First-principles data

Bi₂Cu(SeO₃)₄ [P2₁/c] by r2SCAN+U → modulus of the Cu atomic spin moment with SO coupling 0.70 μB, net spin moment μS from a spin-orbit calculation 1.00 μB per formula unit
CsNaBi [P-1] by HSE06 → calculated lowest direct bandgap 0.75 eV, calculated energy gap including spin-orbit interaction 0.24 eV, calculated lowest direct bandgap including spin-orbit interaction 0.40 eV
dicopper selenide [P4₃2₁2] by r2SCAN → average Bader charge of Cu 0.32 e, average Bader charge of Se -0.65 e
LaHfPt [P4/nmm] by r2SCAN → bare Drude plasma energy 4.25 eV, minimum unscreened plasma energy over polarizations 3.87 eV, lowest plasmon frequency 12.80 eV, fraction of incident sunlight absorbed by an opaque specimen 48 %, T_lum (film thickness 10 nm) 27 %, energy width ΔE of the hyperbolic window 0.00 eV
TiNbB₄ [P6/mmm] by r2SCAN → mean Bader basin volume V_Bader of Ti 8.3 Å3, mean Bader basin volume V_Bader of Nb 11.4 Å3, mean Bader basin volume V_Bader of B 8.4 Å3
Sr3InAlO6 [R-3c] by r2SCAN → O 2p PDOS per atom integrated over occupied states 5.2, band center ε_2p − E_VBM of occupied O states -1.50 eV
Ba₂Zr₂Si₃O₁₂ [P2₁3] by r2SCAN → energy separation between the two highest valence bands 0.00 eV
Ti₃NbGa₂ [P3̄m1] by r2SCAN → resistivity × MFP, worst axis 28.8 ×10⁻¹⁶ Ω m²
Zr₈Mn [I4/mmm] by r2SCAN → ωp 3.44 eV, √⟨v_F²⟩ 2.82 ×10⁵ m/s, electrical resistivity times electron MFP 13.0 ×10⁻¹⁶ Ω m², minimum plasma energy ħω_p 3.37 eV, highest plasma frequency ωp in any direction 3.58 eV, ρλ product along the best axis 11.9 ×10⁻¹⁶ Ω m²
Fe₂O(CO₃)₂ [P321] by r2SCAN+U → net spin moment 0.00 μB/atom
HfNi₄Rh [F4̄3m] by r2SCAN → bare Drude plasma energy 3.12 eV, lowest plasmon frequency 9.46 eV, localised surface plasmon Q factor (−ε1/ε2) for 633 nm light 0.25, fraction of incident sunlight absorbed by an opaque specimen 35 %, T_lum (film thickness 10 nm) 19 %, mean imaginary part of the interband dielectric function from 800 to 2500 nm 66
Sr₆CaSn₃N₂ [Cmmm] by r2SCAN → interband ε2 at 0.5 eV 5.9, interband ε2 at 0.75 eV 4.9, interband ε2 at 1 eV 5.3, interband ε2 at 1.25 eV 8.8, interband ε2 at 1.5 eV 16, interband ε2 at 2 eV 11
ScHf₅Fe₆ [Immm] by r2SCAN → formation energy from the elements -0.10 eV per atom
RbSn2BrCl4 [I4/mcm] by r2SCAN+rVV10 → zz component of the Rb electric-field-gradient tensor in its principal axis system 0.32 ×10²¹ V/m², Rb quadrupolar asymmetry parameter ηQ 0.00, size of the Rb NMR quadrupolar coupling CQ 1.04 MHz, highest nuclear quadrupole resonance frequency of rubidium 0.519 MHz, zz component of the Sn electric-field-gradient tensor in its principal axis system 12.9 ×10²¹ V/m², Sn quadrupolar asymmetry parameter ηQ 0.95
Ra₃CaAm₂O₉ [P3̄m1] by r2SCAN → valence-band separation Ev1 − Ev2 within the VBM spin channel 0.09 eV
Sc₃PtGa₃Ge₂ [P6̄2m] by r2SCAN → N(EF) 0.51 per eV per atom